Ni8SbP2 (space group C2/m, #12) by r²SCAN -> formation energy -0.33 eV/atom
RbK2ZnH5 (space group I4/mcm) by r²SCAN -> field gradient Vzz (Rb) -3.43 ×10²¹ V/m², field gradient's asymmetry (Rb) 0.00, quadrupole coupling size (Rb) 11.1 MHz, highest NQR line (Rb) 5.53 MHz, field gradient Vzz (K) -1.53 ×10²¹ V/m², field gradient's asymmetry (K) 0.18
Tl2ThBr4Cl2 (space group C2/m, #12) by r2SCAN+rVV10 -> formation energy -1.66 eV/atom
CsIBr2 (space group R-3m, #166) by r2SCAN+rVV10 -> hole mass (in the ab plane) 6.5 m_e, hole mass (along c) 1.3 m_e
calcium cerium vanadium oxide Ca2CeVO6 (space group P2_1/c, #14) by r2SCAN+U -> formation energy -3.17 eV/atom
Y3Sc2 intermetallic (space group R-3m, #166) by r²SCAN -> bulk modulus 42 GPa
CoNi2Ga4 intermetallic (space group I4/mmm, #139) by r²SCAN -> permittivity at 633 nm (ε1) 0.69, permittivity at 633 nm (ε2) 14
strontium copper chromium selenide SrCuCrSe3 (space group Cmcm, #63) by r²SCAN -> states at the Fermi level per eV per atom of its element (Sr 4d) 0.009, states at the Fermi level per eV per atom of its element (Cu 3d) 0.052, states at the Fermi level per eV per atom of its element (Cr 3d) 0.11, states at the Fermi level per eV per atom of its element (Se 4p) 0.045
DyCoSn2 intermetallic (space group P-1, #2) by r²SCAN -> electrons per atom (filled shells, Dy 5d) 2.2, band centre from the Fermi level (filled shells, Dy 5d) -2.45 eV, electrons per atom (filled shells, Co 3d) 8.0, band centre from the Fermi level (filled shells, Co 3d) -1.74 eV, electrons per atom (filled shells, Sn 5s) 1.4, band centre from the Fermi level (filled shells, Sn 5s) -7.71 eV
YAg4Al8 intermetallic (space group I4/mmm, #139) by r²SCAN -> states at the Fermi level per eV per atom of its element (Y 4d) 0.62, states at the Fermi level per eV per atom of its element (Ag 4d) 0.055, states at the Fermi level per eV per atom of its element (Al 3p) 0.18
TaRh4Zn3 intermetallic (space group P4/mmm, #123) by r²SCAN -> interband ε2 (3 eV) 20, interband ε2 (5 eV) 8.7
YPt2Ge (space group Pnma) by r²SCAN -> mean Bader charge (Y) 1.84 e, mean Bader charge (Pt) -1.04 e, mean Bader charge (Ge) 0.24 e
platinum lead selenide Pt3Pb2Se2 (space group Cmcm, #63) by HSE06 -> calculated band gap 0.00 eV
Ba2SmInTe5 (space group Cmc21) by r2SCAN+rVV10 -> bulk over shear modulus 1.81, longitudinal sound speed 3.09 km/s, transverse sound speed 1.74 km/s, mean sound speed 1.94 km/s, Debye temperature 174 K, minimum lattice thermal conductivity 0.33 W/(m K)
Sr2Rh3AuBi4 intermetallic (space group P-4m2, #115) by r2SCAN+rVV10 -> interband ε2 (0.5 eV) 56, interband ε2 (0.75 eV) 44, interband ε2 (1 eV) 30, interband ε2 (1.25 eV) 22, interband ε2 (1.5 eV) 16, interband ε2 (2 eV) 11
Mg7Al3 intermetallic (space group C2/m, #12) by r²SCAN -> mean Bader charge (Mg) 1.25 e, mean Bader charge (Al) -2.92 e